{"compound": "CaAg3Ga2", "space_group": "P6/mmm, no. 191", "system": "neutral Ga-site vacancy, 36-atom supercell, elemental reference states", "method": "optB88-vdW", "remark": "doubtful: it includes the strain energy of another functional's geometry", "E_form [eV]": 0.37}
{"compound": "PbMn2Br6", "space_group": "C2/m, no. 12", "method": "SevenNet-0+D3(BJ) (machine-learned potential)", "Hill shear modulus [GPa]": 8.41, "Young's modulus (Voigt–Reuss–Hill average) [GPa]": 22.08, "Poisson's ratio (Voigt–Reuss–Hill average)": 0.313}
{"compound": "Ca2MgAsBi", "space_group": "Cmc21", "method": "HSE06", "calculated bandgap energy [eV]": 1.42}
{"compound": "Fr2NbBr6", "space_group": "Fm-3m, no. 225", "method": "GGA-PBEsol", "remark": "without LO-TO splitting", "highest optical phonon frequency at Γ [1/cm]": 231}
{"compound": "RhPt5Zn6", "space_group": "P2/m, no. 10", "system": "neutral Zn-site vacancy (next to 6 Pt, 2 Rh and 4 Zn), supercell of 24 atoms", "method": "r²SCAN", "avg. 1NN radial relaxation around the defect (+ outward, − inward) [Å]": -0.028, "maximum atomic displacement in the host lattice [Å]": 0.077}
{"compound": "Zr6IrSb2", "space_group": "P31m, no. 157", "system": "neutral Sb-site vacancy, 27-atom supercell, elemental reference states", "method": "HSE06", "remark": "doubtful: it includes the strain energy of another functional's geometry", "E_form [eV]": 4.91}
{"compound": "Ti3VO8", "space_group": "Immm, no. 71", "method": "r²SCAN", "magnetic moment [μ_B/atom]": 0.08}
{"compound": "ordered GeSb2S0.5Te3.5", "space_group": "Pm, no. 6", "system": "neutral Ge self-interstitial, 28-atom supercell, elemental reference states", "method": "PET-OMAD-S (machine-learned potential)", "remark": "doubtful: it includes the strain energy of another functional's geometry", "E_form [eV]": 0.75}
{"compound": "NbRh4Al5", "space_group": "P4/mmm, no. 123", "method": "PET-MAD-S 1.6 (machine-learned potential)", "C44 [GPa]": 115.0, "Poisson's ratio (Voigt–Reuss–Hill average)": 0.259, "polycrystalline longitudinal elastic wave velocity vl [km s⁻¹]": 6.268, "vt (polycrystal) [km s⁻¹]": 3.576, "θD from elastic constants [K]": 491.5}
{"compound": "yttrium monoxide (11-20)", "space_group": "R-3m, no. 166", "system": "10.7 Å slab", "method": "r²SCAN", "calculated bandgap energy [eV]": 0.00}
{"compound": "Y3ZnGa3Ge2", "space_group": "P-62m", "system": "(10-10) surface, 6.1 Å film", "method": "HISS", "density of states within about 0.2 eV of the Fermi energy [states/eV per atom]": 0.227}
{"compound": "ordered InP0.25As0.5Sb0.25 (1 0 0)", "space_group": "I-42m, no. 121", "system": "15.4 Å slab", "method": "r²SCAN+D3(BJ)", "E_surf [J m⁻²]": 1.08}